Simulation summary

V6Mo5Ir in Immm by DFT-r2SCAN (remark: metallic, and in good metals electrons carry most of the heat) -> ratio of bulk modulus to shear modulus 2.39, speed of sound (longitudinal) 6.38 km s⁻¹, transverse speed of sound 3.31 km s⁻¹, average elastic wave velocity vm 3.70 km s⁻¹, θD 456 K, minimum lattice thermal conductivity 1.2 W m-1 K-1
Ta4Ir5Sb5 in I-4 by DFT-r2SCAN -> ratio of bulk modulus to shear modulus 2.50, speed of sound (longitudinal) 4.54 km s⁻¹, transverse speed of sound 2.32 km s⁻¹, average elastic wave velocity vm 2.59 km s⁻¹, θD 280 K, minimum lattice thermal conductivity 0.67 W m-1 K-1
Ba2CoMoO6 in Fm-3m by r²SCAN+U -> ratio of bulk modulus to shear modulus 2.05, speed of sound (longitudinal) 5.94 km s⁻¹, transverse speed of sound 3.23 km s⁻¹, average elastic wave velocity vm 3.60 km s⁻¹, θD 452 K, minimum lattice thermal conductivity 1.2 W m-1 K-1
NbRhIr4 in Cmmm by DFT-r2SCAN (remark: metallic, and in good metals electrons carry most of the heat) -> ratio of bulk modulus to shear modulus 1.69, speed of sound (longitudinal) 5.68 km s⁻¹, transverse speed of sound 3.27 km s⁻¹, average elastic wave velocity vm 3.63 km s⁻¹, θD 442 K, minimum lattice thermal conductivity 1.1 W m-1 K-1
Y2Ru5B4 in Fmmm by DFT-r2SCAN (remark: metallic, and in good metals electrons carry most of the heat) -> ratio of bulk modulus to shear modulus 2.61, speed of sound (longitudinal) 6.08 km s⁻¹, transverse speed of sound 3.06 km s⁻¹, average elastic wave velocity vm 3.43 km s⁻¹, θD 428 K, minimum lattice thermal conductivity 1.2 W m-1 K-1
AgGaAl in P3m1 by DFT-r2SCAN (remark: metallic, and in good metals electrons carry most of the heat) -> ratio of bulk modulus to shear modulus 2.26, speed of sound (longitudinal) 4.59 km s⁻¹, transverse speed of sound 2.42 km s⁻¹, average elastic wave velocity vm 2.71 km s⁻¹, θD 315 K, minimum lattice thermal conductivity 0.80 W m-1 K-1
MoRh8 in I4/mmm by DFT-r2SCAN (remark: metallic, and in good metals electrons carry most of the heat) -> ratio of bulk modulus to shear modulus 1.76, speed of sound (longitudinal) 6.38 km s⁻¹, transverse speed of sound 3.63 km s⁻¹, average elastic wave velocity vm 4.04 km s⁻¹, θD 500 K, minimum lattice thermal conductivity 1.3 W m-1 K-1
Ca2Al2SiO7 in P-421m by DFT-r2SCAN -> ratio of bulk modulus to shear modulus 1.93, speed of sound (longitudinal) 7.88 km s⁻¹, transverse speed of sound 4.36 km s⁻¹, average elastic wave velocity vm 4.86 km s⁻¹, θD 626 K, minimum lattice thermal conductivity 1.7 W m-1 K-1
RuSbTe in Pmn2_1 by DFT-r2SCAN (remark: metallic, and in good metals electrons carry most of the heat) -> ratio of bulk modulus to shear modulus 1.60, speed of sound (longitudinal) 4.96 km s⁻¹, transverse speed of sound 2.89 km s⁻¹, average elastic wave velocity vm 3.21 km s⁻¹, θD 338 K, minimum lattice thermal conductivity 0.75 W m-1 K-1
Hf2Fe3Co in R-3m by DFT-r2SCAN (remark: metallic, and in good metals electrons carry most of the heat) -> ratio of bulk modulus to shear modulus 1.84, speed of sound (longitudinal) 4.98 km s⁻¹, transverse speed of sound 2.80 km s⁻¹, average elastic wave velocity vm 3.11 km s⁻¹, θD 381 K, minimum lattice thermal conductivity 1.0 W m-1 K-1
MnSO3 in P2_1/c by r²SCAN+U -> ratio of bulk modulus to shear modulus 1.92, speed of sound (longitudinal) 4.50 km s⁻¹, transverse speed of sound 2.50 km s⁻¹, average elastic wave velocity vm 2.78 km s⁻¹, θD 347 K, minimum lattice thermal conductivity 0.93 W m-1 K-1
Sn3SbTe4 in I4/mmm by r²SCAN+rVV10 (remark: metallic, and in good metals electrons carry most of the heat) -> ratio of bulk modulus to shear modulus 3.10, speed of sound (longitudinal) 3.24 km s⁻¹, transverse speed of sound 1.54 km s⁻¹, average elastic wave velocity vm 1.73 km s⁻¹, θD 163 K, minimum lattice thermal conductivity 0.35 W m-1 K-1
La2NiAs2 in P6_3/mmc by DFT-r2SCAN (remark: metallic, and in good metals electrons carry most of the heat) -> ratio of bulk modulus to shear modulus 2.00, speed of sound (longitudinal) 4.66 km s⁻¹, transverse speed of sound 2.56 km s⁻¹, average elastic wave velocity vm 2.85 km s⁻¹, θD 294 K, minimum lattice thermal conductivity 0.65 W m-1 K-1
SnGeO4 in I4_1md by DFT-r2SCAN -> ratio of bulk modulus to shear modulus 2.03, speed of sound (longitudinal) 7.40 km s⁻¹, transverse speed of sound 4.03 km s⁻¹, average elastic wave velocity vm 4.50 km s⁻¹, θD 608 K, minimum lattice thermal conductivity 1.8 W m-1 K-1
YBiTe3 in P2_1/m by r²SCAN+rVV10 -> ratio of bulk modulus to shear modulus 1.83, speed of sound (longitudinal) 2.77 km s⁻¹, transverse speed of sound 1.56 km s⁻¹, average elastic wave velocity vm 1.74 km s⁻¹, θD 157 K, minimum lattice thermal conductivity 0.30 W m-1 K-1
CaY2O4 in Fd-3m by DFT-r2SCAN -> ratio of bulk modulus to shear modulus 2.43, speed of sound (longitudinal) 6.63 km s⁻¹, transverse speed of sound 3.42 km s⁻¹, average elastic wave velocity vm 3.83 km s⁻¹, θD 454 K, minimum lattice thermal conductivity 1.2 W m-1 K-1
Sc6PtZn5 in Cmmm by DFT-r2SCAN (remark: metallic, and in good metals electrons carry most of the heat) -> ratio of bulk modulus to shear modulus 1.79, speed of sound (longitudinal) 5.15 km s⁻¹, transverse speed of sound 2.91 km s⁻¹, average elastic wave velocity vm 3.24 km s⁻¹, θD 366 K, minimum lattice thermal conductivity 0.88 W m-1 K-1
La3RuAl3Sn2 in P-62m by DFT-r2SCAN (remark: metallic, and in good metals electrons carry most of the heat) -> ratio of bulk modulus to shear modulus 1.65, speed of sound (longitudinal) 4.45 km s⁻¹, transverse speed of sound 2.58 km s⁻¹, average elastic wave velocity vm 2.86 km s⁻¹, θD 292 K, minimum lattice thermal conductivity 0.63 W m-1 K-1
MoCr4 in I4/m by DFT-r2SCAN (remark: metallic, and in good metals electrons carry most of the heat) -> ratio of bulk modulus to shear modulus 1.09, speed of sound (longitudinal) 6.06 km s⁻¹, transverse speed of sound 3.89 km s⁻¹, average elastic wave velocity vm 4.27 km s⁻¹, θD 535 K, minimum lattice thermal conductivity 1.4 W m-1 K-1
Ba6PtP in C2/m by r²SCAN+rVV10 (remark: metallic, and in good metals electrons carry most of the heat) -> ratio of bulk modulus to shear modulus 1.64, speed of sound (longitudinal) 2.30 km s⁻¹, transverse speed of sound 1.34 km s⁻¹, average elastic wave velocity vm 1.48 km s⁻¹, θD 118 K, minimum lattice thermal conductivity 0.20 W m-1 K-1
Mg2Sc3VS8 in R-3m by DFT-r2SCAN -> ratio of bulk modulus to shear modulus 2.72, speed of sound (longitudinal) 6.45 km s⁻¹, transverse speed of sound 3.20 km s⁻¹, average elastic wave velocity vm 3.59 km s⁻¹, θD 388 K, minimum lattice thermal conductivity 0.94 W m-1 K-1
SrBi3CuS6 in Pmc21 by DFT-r2SCAN -> ratio of bulk modulus to shear modulus 1.86, speed of sound (longitudinal) 3.39 km s⁻¹, transverse speed of sound 1.89 km s⁻¹, average elastic wave velocity vm 2.11 km s⁻¹, θD 218 K, minimum lattice thermal conductivity 0.48 W m-1 K-1
C18H36La2O18S6 in P-1 by r²SCAN+rVV10 -> ratio of bulk modulus to shear modulus 2.34, speed of sound (longitudinal) 4.33 km s⁻¹, transverse speed of sound 2.26 km s⁻¹, average elastic wave velocity vm 2.53 km s⁻¹, θD 352 K, minimum lattice thermal conductivity 1.1 W m-1 K-1
TeS in P212121 by r²SCAN+rVV10 -> ratio of bulk modulus to shear modulus 1.93, speed of sound (longitudinal) 2.01 km s⁻¹, transverse speed of sound 1.11 km s⁻¹, average elastic wave velocity vm 1.24 km s⁻¹, θD 116 K, minimum lattice thermal conductivity 0.23 W m-1 K-1